First-principles data

Compound, Symmetry, System, Functional, Remark, Tungsten-183 principal hyperfine parameter of least magnitude [MHz], Tungsten-183 principal hyperfine parameter (middle by magnitude) [MHz], Largest-magnitude ¹⁸³W HFC principal component [MHz]
3C-SiC, F-43m, "W on Si's site, 3C polytype, charge +1, spin 1/2, about D2d symmetry, nucleus: W with 4 C at 1.99 Å, part of the defect and with the most spin", HSE06, "transition-metal guests' couplings missed their lab check; much of the isotropic part may be the PAW potential's error; the PAW potential made test molecules' isotropic parts too large; the orbital term is left out, and may be large; the isotropic part lacks core polarization; in a test radical the isotropic part was over 25% off the all-electron value", -64.8, -64.8, -143